Q: What does r²SCAN+rVV10 give for the (010) surface of Sc2Ni2Zn (Immm) (5.1 Å film)?
A: The surface energy is 2.06 J/m2.

Task: estimate the optB88-vdW result for the LaY₅As₆(010) surface (C2/m, no. 12) (12.3 Å thick film) (remark: doubtful: it includes the strain energy of another functional's geometry).
Answer: surface energy 1.55 J/m2

Q: What does PET-OMat-S (machine-learned potential) give for the MgNi₂As(010) surface (Cmcm, no. 63) (9.6 Å thick film)?
A: The surface energy is 1.13 J/m2.

Task: estimate the LDA result for the (100) surface of V2In (I4/mmm) (7.9 Å film) (remark: doubtful: it includes the strain energy of another functional's geometry).
Answer: surface energy 2.41 J/m2

Task: estimate the SevenNet-l3i5 (machine-learned potential) result for the (11-20) surface of Ba2Pt (R-3m) (11.3 Å film).
Answer: surface energy 0.31 J/m2

Task: estimate the GGA-PBEsol result for the (110) surface of Sc4FeGa3 (P4/mmm) (11.3 Å film).
Answer: surface energy 1.58 J/m2

Task: estimate the HSE result for the MoGeO₂(11-20) surface (R-3m, no. 166) (5.6 Å thick film) (remark: doubtful: it includes the strain energy of another functional's geometry).
Answer: surface energy 0.77 J/m2

Task: estimate the HISS result for the Zr₃Ir₂RhGa₃(10-10) surface (P-62m, no. 189) (18.6 Å thick film) (remark: doubtful: it includes the strain energy of another functional's geometry).
Answer: surface energy 2.38 J/m2

Task: estimate the r²SCAN+SOC result for the (110) surface of LaHfRh2 (P4/mmm) (6.9 Å film).
Answer: surface energy 1.20 J/m2

Task: estimate the mBEEF result for the (010) surface of InAl3P4 (Cm) (3.9 Å film) (remark: doubtful: it includes the strain energy of another functional's geometry).
Answer: surface energy 0.64 J/m2

Task: estimate the r²SCAN result for the Cd₃ZnS₂Se₂(010) surface (Amm2, no. 38) (15.8 Å thick film) (remark: doubtful: it includes the strain energy of another functional's geometry).
Answer: surface energy 0.40 J/m2

Q: What does r²SCAN give for the (110) surface of TaPd2Cu (P4/mmm) (10.0 Å film)?
A: The surface energy is 2.05 J/m2.

Q: What does HSE give for the (101) surface of WCo3Al2 (P4/mmm) (5.3 Å film) (remark: doubtful: it includes the strain energy of another functional's geometry)?
A: The surface energy is 3.11 J/m2.

Q: What does GGA-PBEsol give for the WP₄(001) surface (C2/c, no. 15) (5.4 Å thick film)?
A: The surface energy is 1.22 J/m2.

Q: What does HSE give for the La₃Bi₂S(11-20) surface (P-3m1, no. 164) (4.5 Å thick film) (remark: doubtful: it includes the strain energy of another functional's geometry)?
A: The surface energy is 0.76 J/m2.

Task: estimate the PET-OMAD-S (machine-learned potential) result for the La₄ZnAl₂(10-11) surface (R-3m, no. 166) (13.4 Å thick film).
Answer: surface energy 0.86 J/m2